Simulation summary

When a defect pair of Mn on the Ga site and S on the N site in wurtzite GaN (Cs-symmetric defect, net charge +1) is calculated with DFT (r2SCAN), the average S–Ga bond length over 3 bonds to the defect S is 2.242 angstrom and the total magnetic moment (spin contribution) is 4 μ_B.